DFT results

CoFe (Pm-3m), in tension along [111], other stresses relaxed | DFT (PBEsol) (remark: past the first instability in PBEsol) | Co-Fe bond length (most elongated bond of this type) under a tensile strain of 20%: 2.912 angstrom | Co-Fe bond length (most elongated bond of this type) under a tensile strain of 22.5%: 2.972 angstrom | Co-Fe bond length (most elongated bond of this type) under a tensile strain of 25%: 3.033 angstrom | Co-Fe bond length (most elongated bond of this type) under a tensile strain of 27.5%: 3.094 angstrom | Co-Fe bond length (most elongated bond of this type) under a tensile strain of 30%: 3.154 angstrom | Co-Fe bond length (most elongated bond of this type) under a tensile strain of 32.5%: 3.215 angstrom
beta-silicon nitride, Cd_Si, net charge -1, electron spin 1/2, roughly Cs local symmetry | r2SCAN on HSE06 geometries | total net spin on cadmium atoms: 0.01 electrons | total net spin on nitrogen atoms: 0.99 electrons | total net spin on silicon atoms: 0.01 electrons
substitutional Co on the Al site at the Σ5 (310)[001] symmetric tilt grain boundary in L1₂-ordered Al3Sc, solute coverage of one atom per 1.06 nm² | RPBE (remark: not checked against measurements) | minimum segregation energy over all sites, relative to a substitutional site in bulk Al3Sc (negative if bound): -1.28 eV
niobium mononitride (NbN) (P-6m2), Ge diffusing by the vacancy mechanism, substitutional on the N site, paired with a N vacancy, chemical potentials limited by the elemental phases or spontaneous vacancy formation, competing compounds neglected | PBEsol on r2SCAN geometries (remark: the same calculation in r2SCAN missed its lab check; a structure wasn't relaxed in its final electronic state; diffusion in real samples may be far faster) | activation energy of diffusion with equilibrium vacancies, Nb-rich: 5.18 eV | activation energy of diffusion with equilibrium vacancies, N-rich: 7.84 eV
the reaction Hf(HN(CH3)2)(N(CH3)2)2(NH2)(Cp)* → Hf(N(CH3)2)2(NH2)(Cp)* + HN(CH3)2* on Hf/N-terminated HfN(100) | harmonic transition-state theory on r2SCAN+rVV10//rev-vdW-DF2 (remark: the same calculation in rev-vdW-DF2 missed its lab check on barriers; only an estimate, as no saddle converged) | log10 of the rate constant of the forward reaction in s⁻¹ at 200 °C: 10.8 | log10 of the rate constant of the forward reaction in s⁻¹ at 300 °C: 11.4 | log10 of the rate constant of the forward reaction in s⁻¹ at 400 °C: 11.8 | log10 of the site-normalized backward rate constant in s⁻¹ at unit coverages, 300 °C: 3.0
ZrO2:Ce (Pca2₁, Ce on 12.5% of cation sites), (111)-oriented film at 0% biaxial strain, single Zr28Ce4O64 special quasirandom structure, lowest unconstrained polarization-switching path found for 32 formula units | HSE06 on r2SCAN+rVV10 geometries | computed bandgap (at the transition state): 3.9 eV
adsorbate-free GaN(10-10), reaction H2O → OH* + H* (dissociative adsorption), surface cell area 0.99 nm² | rev-vdW-DF2//r2SCAN+rVV10 (remark: not checked against measurements) | ΔE_rxn from the separated reactants to the product: -1.92 eV | reaction energy for the lowest-energy site found, from separated reactants to product: -2.25 eV
amorphous indium gallium zinc oxide with an atomic ratio of In:Ga:Zn = 1:4:1, O atom (bonded to 3 In; 2.69 Å from the defect) at an O vacancy (charge 0; the missing O was bonded to 3 In and 1 Ga; nearest metals Ga at 1.6 Å, In at 1.8 Å, In at 2.6 Å, In at 2.7 Å and Ga at 3.2 Å) | DFT (r2SCAN) (remark: such values missed their lab check; a learned potential made the glass) | ¹⁷O quadrupole coupling constant (C_Q): 4.62 MHz | asymmetry parameter of the nuclear quadrupole interaction: 0.45
initially clean ZrN(100) after adsorption of 1.2 S atoms per nm², surface unit cell of 0.84 nm² | r2SCAN+rVV10 (remark: from a provisional projection) | pre-modification mean ICOHP of the back bonds to N that survive, at surface Zr that becomes bonded to 1 added S: -3.69 eV | bond-averaged ICOHP for intact back bonds from surface Zr with 1 added S to neighboring N, after modification: -3.12 eV
Rh(CH3C(O)CHC(CH2)O)(acac)(ads) → Rh(acac)(ads) + CH3C(O)CHC(CH2)O(ads) on Rh(100), acac: acetylacetonate | optB88-vdW//rev-vdW-DF2 (remark: this method puts whole depositions too far uphill) | ΔE_r (each adsorbed species calculated separately): -0.09 eV
zinc-blende SiGe (F-43m), Nb on Si's site, an ordered alloy, charge 0, spin 1/2, about D2d symmetry, nucleus: Si with 4 Ge at 2.39 to 2.40 Å, 7.85 Å from the atom with the most spin, mean of 8 alike | DD-PBE0 on HSE06 geometries (remark: the isotropic part lacks core polarization) | isotropic ²⁹Si hyperfine parameter A_iso: -1.41 MHz | anisotropic part b of the silicon-29 hyperfine interaction (where A∥ = a + 2b): 0.10 MHz
rutile germanium oxide, Ga_Ge-V_O, charge 0, spin 1/2, about Cs symmetry, nucleus: Ge with 6 O at 1.88 to 1.90 Å, 3.41 Å from the atom with the most spin | hybrid DFT (HSE06) (remark: this charge is never the stable one; the isotropic part lacks core polarization) | ⁷³Ge A-tensor principal component with the smallest absolute value: -36.6 MHz | intermediate-magnitude principal value of the ⁷³Ge hyperfine tensor: -36.6 MHz | ⁷³Ge A-tensor eigenvalue of largest magnitude: -40.3 MHz
N DB (backed by 2 Ga + 1 Al) near the Al2O3/Al0.25Ga0.75N(0001) interface, 1.1 Å into the Al0.25Ga0.75N from interface 2, the N face, (000-1), of Al0.25Ga0.75N against Al2O3, total charge 0, reaction: N-H → bare N + H on a nearby anion | HISS + transition-state theory with a kT/h prefactor (remark: one path at one site in one model; not checked against measurements) | log10 k_f (k_f in s⁻¹, ZPE-corrected) at 125 °C: -14.1 | log10 k_f (k_f in s⁻¹, ZPE-corrected) at 400 °C: -2.9
A-type lanthanum(III) oxide, Y_La-H_i, charge 0, spin 1/2, about Cs symmetry, nucleus: O with 4 La at 2.35 to 2.43 Å and 1 H at 2.48 Å, 2.48 Å from the atom with the most spin | hybrid DFT (HSE06) (remark: this charge is never the stable one) | isotropic ¹⁷O HFCC: -11.0 MHz | axial component of the ¹⁷O hyperfine tensor, (A∥ − A_iso)/2: -9.17 MHz | ¹⁷O quadrupole coupling constant: -0.37 MHz | nuclear quadrupole coupling asymmetry η: 0.81 | spin density integrated over the atom's Voronoi cell: 0.051 electrons | PAW-sphere s spin population of the atom: 0.002 electrons
antimony-doped, titanium-deficient rutile TiO2 (4 Sb_Ti and 1 Ti vacancy per 12-formula-unit supercell), lowest arrangement found, stress-free, space group Pmm2, the ideal rutile cell's axes a ≤ b | r2SCAN+rVV10 (remark: not checked against measurements; the rutile cell can't hold a distortion that may lower it; the cell is polar, so this may be a frozen ferroelectric's response; undoped rutile TiO2 comes out much too soft; includes local shifts around the defects) | ionic dipole moment per unit volume from formal charges: 6.3 μC/cm2
ruthenium metal (Ru) (P6_3/mmc), decohesion between adjacent (11-22) planes, split where the atomic layer spacing is 1.14 Å | DFT (r2SCAN) | cleavage stress σ at an opening of 0.15 Å (unrelaxed): 25.2 GPa | cleavage stress σ at an opening of 0.3 Å (unrelaxed): 38.3 GPa | cleavage stress σ at an opening of 0.45 Å (unrelaxed): 43.4 GPa | cleavage stress σ at an opening of 0.54 Å (unrelaxed): 44.1 GPa | cleavage stress σ at an opening of 0.6 Å (unrelaxed): 43.8 GPa | cleavage stress σ at an opening of 0.8 Å (unrelaxed): 40.8 GPa
zinc-blende indium(III) phosphide, Mg_In-P_In, charge 0, C1 symmetry, local vibrational mode: the 4th highest of 12 found about its light atoms | DFT (r2SCAN) (remark: further local modes may be missing; may lie within the host's longitudinal optical band) | E_kin(atom)/E_kin(mode) for one P at 2.30 Å from the defect P: 0.04 | E_kin(atom)/E_kin(mode) for one P at 2.25 Å from the defect P: 0.03
bare Ge(111)-(2×2) with adatoms and rest atoms, with adsorbed CF2, coverage 0.60 per nm², reacted: its C on 2 Ge, inserted into a surface bond, and in the surface 1 Ge-Ge bond opened | rev-vdW-DF2//r2SCAN+rVV10 (remark: the same calculation in r2SCAN+rVV10 missed its lab check; other products may be lower) | E_ads for reactive adsorption from the gas phase (negative if exothermic): -2.06 eV
transformation of Si(OH)3(Si(SiH3)3) into Si(OH)4 and SiH(SiH3)3 by reaction with H2O under aqueous conditions, un-ionized molecules at 1 M in pure water, without explicit solvation | ωB97M-V/C-PCM//B3LYP-D4 (remark: checked against only a few measurements) | Gibbs free energy of reaction at 25 °C: -117.2 kJ mol⁻¹
gas-phase protolysis MoH2Cp2 + CH3CH2OH → MoH(CH3CH2O)Cp2 + H2 | PW6B95-D3(BJ)//ωB97X-D3(BJ) (remark: the same calculation in ωB97M-V missed its lab check on transition metals' reaction enthalpies) | enthalpy change from reactants to products at 298 K: 22.5 kJ mol⁻¹
amorphous indium gallium zinc oxide with an atomic ratio of In:Ga:Zn = 1:1:2, Zn atom (bonded to 4 O; 3.49 Å from the defect) at an O vacancy holding two H (charge +2; as one H on metal and a hydroxyl; the missing O was bonded to 2 In and 2 Zn; nearest metals Zn at 1.9 Å, In at 2.2 Å, In at 2.5 Å, Zn at 2.6 Å and Ga at 3.3 Å) | LAK on r2SCAN geometries (remark: such values missed their lab check; a learned potential made the glass) | electric quadrupole interaction constant C_Q(⁶⁷Zn): -19.9 MHz
the reaction Si2H6* → SiH3SiH2* + H* on Mo(321) precovered with 7.2 Cl per nm², 1.11 nm² cell | RPBE//rev-vdW-DF2 (remark: the layer rearranges into a higher form than its reference, and a lower one may exist) | apparent activation barrier, referenced to the gas-phase reactant: 0.80 eV
amorphous Al2O3 film on amorphous In3GaZn2O8, Ga atom (bonded to 4 O at 1.91 to 2.08 Å and 1 N at 2.04 Å; bonded to the added N; 1.0 Å into the amorphous In3GaZn2O8 from the interface) at an O vacancy with added N (charge +1; 0.1 Å into the amorphous In3GaZn2O8 from the interface) in a stack | r2SCAN ΔSCF on HSE06 geometries (remark: atoms' shifts narrowly missed their lab check; one small model of the interface) | Ga 2p core-level shift relative to the same atom in the defect-free structure: 0.17 eV
amorphous SiO2 with 4.1 OH/nm², band of the umbrella of CH3 bonded to O (3 modes per cell) at the reacting site before the step O-H* + O-Hf(OMe)3* → (O)2Hf(OMe)2* + MeOH (earlier: Hf(OMe)4 monomer binds at O-H and loses OMe as MeOH), 1.5 nm² supercell | rev-vdW-DF2 (remark: such values missed their lab check in r2SCAN+rVV10; one small patch, and a learned potential made the glass) | harmonic vibrational frequency (intensity-weighted average): 1425 cm⁻¹